formula, space group, system, theory, remark, result
Pd2Au3Sn2, C2/m, -, r²SCAN+SOC, doubtful: it includes the strain energy of another functional's geometry, formation enthalpy -0.2 eV atom⁻¹
ordered Mg0.4Zn0.6S(100) surface, "I-4m2, No. 119", 5.8 Å slab, HSE, -, calculated lowest direct bandgap 3.415 eV
YbOBr, P4/nmm, "sheet, 3 layers", r²SCAN+D3(BJ), -, workfunction 7.1 eV
BaAg2Al, -, "(11-20) slab, film thickness ~11 Å, plane indexed on the ordered lattice, Cu replacing the outermost Ag atoms", GGA-PBEsol, -, mean distance to the closest neighbouring atom 2.747 Å; height difference Δz between the highest and lowest atoms 9.252 Å; separation between a replacement atom and the closest atom in the rest of the thin film 2.429 Å
In3GaSeS3, "Pm, No. 6", "neutral V_S defect (next to 3 In), 32-atom simulation cell, with respect to the elemental phases", HSE, -, defect formation enthalpy ΔHf 2.4 eV
PbCdSnS3, "P3m1, No. 156", -, PBEsol+D3, -, me* 0.25 m0
6R-tantalum diselenide, "R3m, No. 160", -, r²SCAN+SOC, -, density of states N(E) averaged over approximately EF ± 0.4 eV 0.522 states/eV per atom
Cd2ZnTe3(010) surface, "Cc, No. 9", 13.5 Å slab, vdW-DF2, -, electron affinity 4.4 eV
Sr2SnS3, C2/c, -, WC, -, calculated energy gap 1.9 eV
Sr2Pt2In, "C2/c, No. 15", -, r²SCAN+D3(BJ)-ATM, doubtful: it includes the strain energy of another functional's geometry, formation enthalpy -0.9 eV atom⁻¹
Cu2InFeSe4, "I-42m, No. 121", "Cd_Cu defect, 1 in every 8 substituted", HSE, -, total spin magnetic moment of the cell 13 Bohr magnetons; largest on-site spin moment 3.455 Bohr magnetons
Hf3ZrC2N2, R3m, "neutral C vacancy (next to 6 Hf), 32-atom cell", DFT-LDA, -, density of states N(E) averaged over approximately EF ± 0.4 eV 0.255 states/eV per atom
SrAu4CuGa2, "R-3m, No. 166", -, SOGGA, -, density of states N(E) averaged over approximately EF ± 0.4 eV 0.350 states/eV per atom
BaBe2N2, "I4/mcm, No. 140", "neutral N_i defect, 30-atom supercell", mBJ, -, total spin magnetic moment of the cell 1 Bohr magnetons; largest on-site spin moment 0.320 Bohr magnetons
La2TaN3O(100) surface, "Immm, No. 71", 9.9 Å slab, r²SCAN, -, γ_surf 1.4 J/m2
LiNbOsSn, F-43m, -, GGA-PBEsol, -, mean atomic volume 16 Å3/atom
LaNiRuGe2, I-4m2, "(100) surface, 8.1 Å film", HSE, "doubtful: the cells may differ in a second way, such as a distortion that only some of them made, so their differences needn't come from the stated change", workfunction 4.0 eV
Ta2NbWS8, P-6m2, "neutral H interstitial, 36-atom cell, from the pure elements", r²SCAN, doubtful: it includes the strain energy of another functional's geometry, defect formation enthalpy ΔHf -0.5 eV
Mg2Au3Ag3, Immm, "Ni substituting for Au (14-fold site), 1 in 12", r²SCAN, -, unit-cell edge length a 4.797 Å; b-axis lattice constant 4.803 Å; unit cell dimension c 12.02 Å; average distance from the dopant site to its 14 nearest neighbors 2.966 Å; lattice volume change on a per-atom basis -1.172 %
Rb2NaP, P63/mmc, "(10-10) surface, 4.6 Å film", r²SCAN, -, electron affinity 1.4 eV
Cs2PuCl6, P-3m1, "Se substituting for Cl, 1 in 18", r²SCAN, doubtful: the cell isn't fully relaxed, total spin magnetic moment of the cell 11 Bohr magnetons; largest on-site spin moment 4.171 Bohr magnetons
TiV2WSi2, Pm, -, DFT-LDA, -, calculated energy gap 0.0 eV
PtAgHg3Cu3, Pmmm, -, GGA-PBEsol, -, formation enthalpy 0.1 eV atom⁻¹
La8Bi4SbTe3, "R-3m, No. 166", "neutral V_Te defect, 32-atom supercell", r²SCAN, -, mean outward relaxation of the nearest neighbours around the defect -0.015 Å; maximum host-atom displacement 0.054 Å
BaIn4Ge2, "P4_2/mnm, No. 136", "Si_Ge defect, 1 in every 8 substituted", PET-OMAD-S (machine-learned potential), -, energy of substitution 0.4 eV
BaY2O4, Fd-3m, -, HSE, -, calculated largest spacing between adjacent energy levels near the Fermi level 4.840 eV; calculated HOMO-LUMO gap 4.840 eV
BaRh2P2, I4/mmm, -, DFT-LDA, -, density of states N(E) averaged over approximately EF ± 0.4 eV 0.637 states/eV per atom
MoSi3C4, "Cm, No. 8", -, DFT-LDA, doubtful: it includes the strain energy of another functional's geometry, formation enthalpy 0.2 eV atom⁻¹
Rh4PtAl5, P4/mmm, "neutral Al vacancy (site 2 of 3), 40-atom cell", HSE12s, -, density of states N(E) averaged over approximately EF ± 0.4 eV 0.241 states/eV per atom
TiVGe(001) surface, "Pnma, No. 62", 4.0 Å slab, GGA-PBEsol, -, density of states N(E) averaged over approximately EF ± 0.2 eV 1.258 states/eV per atom
K2N2O5, "P1, No. 1", "F_O defect (site 2 of 5), 1 in every 20 substituted", GGA-PBEsol, doubtful: the cell isn't fully relaxed, total spin magnetic moment of the cell 1 Bohr magnetons; largest on-site spin moment 0.303 Bohr magnetons
Nb5Mo4Ru, "P4/mmm, No. 123", -, SevenNet-l3i5 (machine-learned potential), -, bulk modulus 228 GPa